According to PBEsol, Ba2LuWO6 (space group P4/mmm) (P4/mmm order with 67% unlike pairs) has a cell volume per atom of 14.3 A^3/atom. According to HSE06, Lu2Pt2In (space group No. 127) has a bulk modulus of 110 GPa.